Computed values

Crystal & System & Functional & Remark & log10 of the bimolecular rate constant in cm³/(molecule·s) at 100 °C (high-pressure limit) & log10 of the bimolecular rate constant in cm³/(molecule·s) at 200 °C (high-pressure limit) & log10 of the bimolecular rate constant in cm³/(molecule·s) at 300 °C (high-pressure limit) & log10 of the bimolecular rate constant in cm³/(molecule·s) at 400 °C (high-pressure limit) \\
\hline
the gas-phase reaction MoO2Br2 + cyclo[OSiH2OSiH2OSiH2] → MoO2(OSiH2OSiH2OSiH2Br)Br & second reactant: a molecular model of a siloxane ring of three Si; surface modeled: silica & transition-state theory with Eckart tunneling on ωB97M-V//ωB97X-D3(BJ) & not checked against measurements & -27.6 & -25.0 & -23.2 & -22.0 \\
the gas-phase protolysis SiF4 + HCl → SiClF3 + HF & - & transition-state theory with Eckart tunneling on PBE0-D3(BJ)//ωB97X-D3(BJ) & the same calculation in ωB97M-V missed its lab check on rates & -33.1 & -28.8 & -25.9 & -23.8 \\
the gas-phase reaction MoOCl4 + C6H5OH → Mo(OC6H5)(OH)Cl4 & second reactant: a molecular model of a phenolic hydroxyl; surface modeled: an oxidised carbon mask, or a resist & transition-state theory with Eckart tunneling on PW6B95-D3(BJ)//ωB97X-D3(BJ) & not checked against measurements & -28.6 & -25.9 & -24.2 & -22.9 \\
gas-phase reaction MoO$_{2}$F$_{2}$ + SiH$_{3}$N(CH$_{3}$)$_{2}$ → MoO$_{2}$(N(CH$_{3}$)$_{2}$)F + SiH$_{3}$F & - & transition-state theory with Eckart tunneling on PW6B95-D3(BJ)//ωB97X-D3(BJ) & not checked against measurements; overstated, as the saddle lies below the reactants & -12.5 & -13.3 & -13.7 & -14.0 \\